1. InGa4Sb5 (R3m): r2SCAN (remark: doubtful: it includes the strain energy of another functional's geometry) E<sub>form</sub> -0.21 eV per atom
2. HfTa2NbC4 (C2/m): r2SCAN E<sub>form</sub> -0.85 eV per atom
3. C<sub>2</sub>Si<sub>3</sub> (Cm): PBEsol E<sub>form</sub> 0.46 eV per atom
4. HfZrCl<sub>8</sub> (P2): PET-OMAD-S+D3(BJ) (machine-learned potential) E<sub>form</sub> -1.92 eV per atom
5. Ga<sub>5</sub>As<sub>4</sub>Sb (Cm): PBEsol E<sub>form</sub> -0.26 eV per atom
6. CuAlPBr (R3m), 2D slab, layer number N = 1: LDA (remark: doubtful: it includes the strain energy of another functional's geometry) E<sub>form</sub> -0.09 eV per atom
7. Be3ZnSSe3 (R3m): RPBE E<sub>form</sub> -0.68 eV per atom
8. Pd4SiGe3 (Pm): MACE-MPA-0 (machine-learned potential) E<sub>form</sub> -0.48 eV per atom
9. PtPdGeSi (Pmn2<sub>1</sub>): PBEsol E<sub>form</sub> -0.60 eV per atom
10. Sn2PbS2Se (Cmcm): PBE E<sub>form</sub> -0.46 eV per atom
11. AgCu<sub>2</sub>Sn (Cmcm): PBE (remark: doubtful: it includes the strain energy of another functional's geometry) E<sub>form</sub> 0.07 eV per atom
12. GeSiO<sub>4</sub> (P2<sub>1</sub>): r2SCAN E<sub>form</sub> -2.40 eV per atom
13. ZrTiO4 (C2): SevenNet-l3i5+D3(BJ) (machine-learned potential) E<sub>form</sub> -3.18 eV per atom; vs measured: ZrTiO4 (Pbcn): formation enthalpy = -2024.1 kJ/mol (298 K)
14. NbSeSBr2 (C2/m, #12): PBE+D3(BJ) E<sub>form</sub> -0.96 eV per atom
15. TlInAl2Br8 (P-1): PET-OMat-S (machine-learned potential) (remark: doubtful: it includes the strain energy of another functional's geometry) E<sub>form</sub> -1.07 eV per atom
16. MnFeCo (P3m1): PET-OMat-S (machine-learned potential) E<sub>form</sub> 0.07 eV per atom
17. In<sub>2</sub>SeS (R3m): BLYP+D3(BJ) E<sub>form</sub> -0.65 eV per atom
18. YAlO3 (R-3c): MACE-MPA-0 (machine-learned potential) E<sub>form</sub> -3.43 eV per atom; vs measured: YAlO3 (perovskite, Pnma): formation enthalpy = -1813.4 kJ/mol (298 K)
19. SnGeSeTe (P2<sub>1</sub>/m): LDA (remark: doubtful: it includes the strain energy of another functional's geometry) E<sub>form</sub> -0.17 eV per atom
20. SnMoS2Se2 (Pm): r2SCAN+rVV10 E<sub>form</sub> -0.39 eV per atom
21. Mn2VSbTe5 (P3m1), sheet, 1 layer: PET-OMat-S (machine-learned potential) (remark: doubtful: it includes the strain energy of another functional's geometry) E<sub>form</sub> -0.10 eV per atom
22. Mg<sub>3</sub>CdF<sub>8</sub> (Cmmm): PBE+D3(BJ) (remark: doubtful: it includes the strain energy of another functional's geometry) E<sub>form</sub> -3.11 eV per atom
23. Hf2Cd (I4/mmm): PBE E<sub>form</sub> -0.08 eV per atom
24. HfSnS2Se2 (Pm), sheet, 1 layer: SevenNet-0+D3(BJ) (machine-learned potential) E<sub>form</sub> -0.92 eV per atom